Simulation summary

Formula  Symmetry  Case  Theory  Remark  Mean size of an atom's magnetic moment [μB]  Largest size of an atom's magnetic moment [μB]
Co2Si  Pnma  randomly placed Co vacancies, 3.1 per 100 lattice sites, or 5% of the Co sites, begun with parallel moments  LDA on PBEsol geometries  any ferromagnetism of this host is weak, and may not be real  0.05  0.27
Ni<sub>3</sub>Al  Pm-3m, #221  vacancies created by randomly removing Ni atoms, 2.9 per 100 lattice sites, or 4% of the Ni sites, begun with parallel moments  LDA on PBEsol geometries  any ferromagnetism of this host is weak, and may not be real  0.07  0.14
Ti5Si3  P63/mcm  randomly placed Si vacancies, 6.2 per 100 lattice sites, or 17% of the Si sites, begun with parallel moments  LDA on PBEsol geometries  relaxed without spin  0.00  0.00
TiSi  Pnma  antisite disorder, long-range order parameter 0.50, where 1 is ordered and 0 random, begun with parallel moments  DFT (PBEsol)  the lattice partly rebuilt itself on relaxing; a cell changed shape, which a film might not allow; relaxed without spin  0.00  0.00
VSi<sub>2</sub>  P6<sub>2</sub>22, #180  randomly located oxygen interstitial defects (O_i), 3.2 per 100 lattice sites, begun with parallel moments  r²SCAN on PBEsol geometries  the interstitials may not be on their most stable site; this functional tends to overestimate metals' moments  0.04  0.83
CoAl  Pm-3m, #221  randomly located carbon interstitial defects (C_i), 6.1 per 100 lattice sites, begun with parallel moments  DFT (PBEsol)  not fully relaxed  0.14  0.70